Calculated properties

Q: What does DFT (PBEsol) give for Mo3Ru3P2 (Pm) (at 6 gigapascals) (remark: doubtful)?
A: The unit-cell parameter c is 7.498 Å.

Q: What does MACE-MPA-0 (machine-learned potential) give for Ca8ZnCdO10 (R-3m)?
A: The V/N is 13.6 Å³/atom.